According to r2SCAN, ordered Mg₀.₅Cd₀.₅HfN₂ (space group P2/c, no. 13) has a bulk modulus of 196 GPa. According to r2SCAN, the Rb₂ZnI₄ (011) surface (space group P2₁/m, no. 11) has a surface energy of 0.07 J/m². At the r2SCAN level, LiY₂SbO₆ (space group P2₁/c, no. 14) shows a volume of 11.8 Å³ per atom. At the r2SCAN level, ordered Ba₀.₅Sr₀.₅O (space group R3̄m, no. 166) shows a density of 5.57 g/cm³, an energy above competing phases of 23 meV/atom and a cohesive energy of 5.22 eV/atom. At the r2SCAN level, Hf3TiN2 (space group Amm2) shows a volume of 14.6 Å³ per atom. According to r2SCAN, LiNi₃O₆ (space group C2/m, no. 12) (remark: the magnetic order is undecided) has a largest atomic moment of 0.82 μB, a magnetisation of 0.00 T and a lead of parallel spins over the best other order of 0.0 meV per magnetic atom. According to r2SCAN, harmonic, TiMn2Co4Sb3 (space group I-4m2) has a lowest optical phonon at Γ (negative if imaginary) by r2SCAN of 91 cm⁻¹, a highest phonon at Γ without the LO shift by r2SCAN of 276 cm⁻¹, a lowest phonon among the waves that double the cell (negative if imaginary) by r2SCAN of 50 cm⁻¹, a most imaginary phonon (negative, or 0 if there is none) by r2SCAN of 0 cm⁻¹, a top of the phonon spectrum by r2SCAN of 279 cm⁻¹ and a mean phonon frequency by r2SCAN of 191 cm⁻¹. According to r2SCAN, MgMo3Se4 (space group P1) has a net magnetic moment of 0.00 μB per atom.